First-principles data

Task: estimate the r2SCAN+rVV10 result for MeNCH2 adsorbed on α-cristobalite SiO2(101) with 4.9 single silanols per nm² (not dissociated, surface concentration 0.61E14 cm-2).
Answer: surface deformation energy 0.20 eV, ΔE_def of the adsorbate 0.01 eV, interaction energy of the deformed adsorbate and surface -0.98 eV and nonlocal dispersion component of E_ads -0.19 eV

Q: What does r2SCAN+rVV10 give for clean anatase TiO2(101) with adsorbed XeF2 (not dissociated, surface concentration 0.86E14 cm-2) (remark: at best metastable, as a reacted form is lower in r2SCAN+rVV10)?
A: The surface deformation energy is 0.13 eV, the ΔE_def of the adsorbate is 0.06 eV, the interaction energy of the deformed adsorbate and surface is -1.04 eV, the nonlocal dispersion component of E_ads is -0.23 eV, the zero-point energy change upon adsorption (ΔZPE) is 0.02 eV and the highest-frequency harmonic mode of the adsorbate is 556 cm⁻¹.

Task: estimate the r2SCAN+rVV10 result for Al(iPr)3 adsorbed on bare Cu(111) (not dissociated, surface concentration 0.67E14 cm-2).
Answer: surface deformation energy 0.28 eV, ΔE_def of the adsorbate 1.81 eV, interaction energy of the deformed adsorbate and surface -3.63 eV and nonlocal dispersion component of E_ads -0.92 eV

Q: What does r2SCAN+rVV10 give for hexafluorobutadiene adsorbed on Si(100)-(2×1), with one OH and one H on each dimer, and every OH on the same side of the row (not dissociated, surface concentration 0.85E14 cm-2) (remark: at best metastable, as a reacted form is lower in r2SCAN+rVV10)?
A: The surface deformation energy is 0.04 eV, the ΔE_def of the adsorbate is 0.01 eV, the interaction energy of the deformed adsorbate and surface is -0.46 eV and the nonlocal dispersion component of E_ads is -0.25 eV.

Q: What does r2SCAN+rVV10 give for atomic Br adsorbed on the clean TiN(100) surface (0.86/nm² coverage)?
A: The surface deformation energy is 0.39 eV, the interaction energy of the deformed adsorbate and surface is -4.17 eV, the nonlocal dispersion component of E_ads is -0.15 eV, the zero-point energy change upon adsorption (ΔZPE) is 0.02 eV and the highest-frequency harmonic mode of the adsorbate is 267 cm⁻¹.

Q: What does r2SCAN+rVV10 give for tBuCOOH adsorbed on diamond(100)-(2×1), with one H on each dimer atom (coverage 0.99 per nm², intact)?
A: The surface deformation energy is 0.00 eV, the ΔE_def of the adsorbate is 0.01 eV, the interaction energy of the deformed adsorbate and surface is -0.44 eV and the nonlocal dispersion component of E_ads is -0.34 eV.

Q: What does r2SCAN+rVV10 give for (3-dimethylaminopropyl)dimethylindium adsorbed on hydroxylated α-Al2O3(0001), with 15.3 bridging OH per nm² (not dissociated, surface concentration 0.73E14 cm-2)?
A: The surface deformation energy is 0.06 eV, the ΔE_def of the adsorbate is 0.25 eV, the interaction energy of the deformed adsorbate and surface is -1.14 eV and the nonlocal dispersion component of E_ads is -0.49 eV.

Task: estimate the r2SCAN+rVV10 result for PH3 on aminated monoclinic HfO2(001) bearing 3.8 nm⁻² bridging NH2 and 3.8 nm⁻² bridging OH (not dissociated, surface concentration 0.95E14 cm-2) (remark: the surface is metastable, as it has a lower form).
Answer: surface deformation energy 0.11 eV, ΔE_def of the adsorbate 0.02 eV, interaction energy of the deformed adsorbate and surface -0.64 eV, nonlocal dispersion component of E_ads -0.22 eV, zero-point energy change upon adsorption (ΔZPE) 0.07 eV and highest-frequency harmonic mode of the adsorbate 2433 cm⁻¹

Task: estimate the r2SCAN+rVV10 result for iPrOH adsorbed on bare θ-TaN(0001), ending in Ta (not dissociated, surface concentration 1.12E14 cm-2) (remark: the surface is metastable, as it has a lower form; at best metastable, as a reacted form is lower in r2SCAN+rVV10).
Answer: surface deformation energy 0.11 eV, ΔE_def of the adsorbate 0.08 eV, interaction energy of the deformed adsorbate and surface -1.49 eV and nonlocal dispersion component of E_ads -0.34 eV

Q: What does r2SCAN+rVV10 give for Hf(NEt2)4 adsorbed on W(110), with half a layer of O in threefold hollows (2×1) (not dissociated, surface concentration 0.59E14 cm-2)?
A: The surface deformation energy is 0.11 eV, the ΔE_def of the adsorbate is 0.86 eV, the interaction energy of the deformed adsorbate and surface is -2.81 eV and the nonlocal dispersion component of E_ads is -1.53 eV.

Task: estimate the r2SCAN+rVV10 result for SiH2(NEt2)2 adsorbed on β-Si3N4(0001) with 6.0 NH2 and 6.0 NH per nm² (not dissociated, surface concentration 0.67E14 cm-2).
Answer: surface deformation energy 0.02 eV, ΔE_def of the adsorbate 0.05 eV, interaction energy of the deformed adsorbate and surface -0.80 eV and nonlocal dispersion component of E_ads -0.52 eV

Q: What does r2SCAN+rVV10 give for BMe3 adsorbed on Ru(0001), with a quarter layer of O in hcp hollows (2×2) (coverage 0.99 per nm², intact)?
A: The surface deformation energy is 0.10 eV, the ΔE_def of the adsorbate is 0.75 eV, the interaction energy of the deformed adsorbate and surface is -1.66 eV and the nonlocal dispersion component of E_ads is -0.48 eV.

Q: What does r2SCAN+rVV10 give for HBr adsorbed on the clean m-ZrO2(-111) surface (not dissociated, surface concentration 0.75E14 cm-2) (remark: at best metastable, as a reacted form is lower in r2SCAN+rVV10)?
A: The surface deformation energy is 0.04 eV, the ΔE_def of the adsorbate is 0.00 eV, the interaction energy of the deformed adsorbate and surface is -0.51 eV, the nonlocal dispersion component of E_ads is -0.17 eV, the zero-point energy change upon adsorption (ΔZPE) is 0.04 eV and the highest-frequency harmonic mode of the adsorbate is 2595 cm⁻¹.

Task: estimate the r2SCAN+rVV10 result for acetone adsorbed on bare NiSi(010), in the setting Pnma, whose b is the shortest axis (not dissociated, surface concentration 0.89E14 cm-2) (remark: the thin slab distorts; the surface is metastable, as it has a lower form).
Answer: surface deformation energy 0.29 eV, ΔE_def of the adsorbate 2.91 eV, interaction energy of the deformed adsorbate and surface -5.61 eV and nonlocal dispersion component of E_ads -0.37 eV

Task: estimate the r2SCAN+rVV10 result for SiMe3Cl adsorbed on bare β-Mo2N(001) (not dissociated, surface concentration 0.69E14 cm-2) (remark: the surface is metastable, as it has a lower form; at best metastable, as a reacted form is lower in r2SCAN+rVV10).
Answer: surface deformation energy 0.07 eV, ΔE_def of the adsorbate 0.06 eV, interaction energy of the deformed adsorbate and surface -1.04 eV and nonlocal dispersion component of E_ads -0.48 eV

Task: estimate the r2SCAN+rVV10 result for atomic N adsorbed on fluorinated rutile SnO2(110), with 4.7 terminal F and 4.7 bridging F per nm² (0.78/nm² coverage) (remark: at best metastable, as a reacted form is lower in r2SCAN+rVV10).
Answer: surface deformation energy 0.00 eV, interaction energy of the deformed adsorbate and surface -0.11 eV, nonlocal dispersion component of E_ads -0.07 eV and zero-point energy change upon adsorption (ΔZPE) 0.01 eV

Task: estimate the r2SCAN+rVV10 result for tBuOH adsorbed on bare Ge(100), with buckled dimers (p(2×2)) (coverage 0.78 per nm², intact).
Answer: surface deformation energy 0.09 eV, ΔE_def of the adsorbate 0.08 eV, interaction energy of the deformed adsorbate and surface -1.18 eV and nonlocal dispersion component of E_ads -0.34 eV